Simulation summary

Task: estimate the DFT-r2SCAN result for a Si vacancy with added 4 H near the interface of nitrided SiO2 on 4H-SiC(11-20) (2.2 Å into the 4H-SiC from interface 1) (remark: one site in one model; a nearby site is lower; a lower state of another sort isn't counted; not checked against measurements).
Answer: binding energy (positive if bound) relative to 4 free H atoms (Fermi level at the CBM of 4H-SiC) 14.23 eV